Simulation summary

Formula; Symmetry; Method; Magnitude of the Sc quadrupole coupling constant [MHz]; Maximum scandium nuclear quadrupole resonance (NQR) frequency [MHz]
Li2NpS6Sc2; C2/m; r2SCAN meta-GGA; 4.95; 1.05